crystal; symmetry; case; method; remark; result
Ir; Fm-3m; free-standing 0.67 nm thick (111) film, 3 atomic layers; PBEsol + non-self-consistent spin-orbit coupling on rescaled r2SCAN geometries; -; Fermi-level DOS per atom 1.41 states/(eV atom)
tetragonal NbAs; I41md, no. 109; unsupported Ø 0.96 nm nanowire with [110] axial orientation, made, 20 atoms/cell, cell formula Nb10As10; RPBE on rescaled r2SCAN geometries; partly reconstructed from the ideal cut; Fermi-level DOS per atom 0.631 states/(eV atom)
cubic Rh; Fm-3m, no. 225; self-supporting film (orientation (100), thickness 3.04 nm), 16-atomic-layer-thick film; DFT (r2SCAN); -; Fermi-level DOS per atom 1.29 states/(eV atom)
NiSi; Pnma; randomly placed Ni vacancies, 6.2 per 100 lattice sites, or 12% of the Ni sites; LDA on PBEsol geometries; a cell changed shape, which a film might not allow; Fermi-level DOS per atom 0.28 states/(eV atom)
amorphous W72Si18N10; -; melt-quenched; LDA on PBEsol geometries; a learned potential made the glass; DOS(E_F) 0.58 states/(eV atom)
CoSi2; Fm-3m; randomly placed Si vacancies, 5.8 per 100 lattice sites, or 9% of the Si sites; LDA on PBEsol geometries; -; Fermi-level DOS per atom 0.39 states/(eV atom)
cubic NiSi2; Fm-3m, no. 225; random distribution of interstitial oxygen, 5.8 defects per 100 lattice sites; DFT (PBEsol); not fully relaxed; Fermi-level DOS per atom 0.29 states/(eV atom)
NiAl; Pm-3m; free-standing 1.07 nm thick (111) film, 13 atomic layers, both faces Al-terminated, with 7.1 F atoms/nm² adsorbed in an ordered layer on the top face; PBEsol on rescaled r2SCAN geometries; -; N(E_F) per atom of the conductor 0.416 states/(eV atom)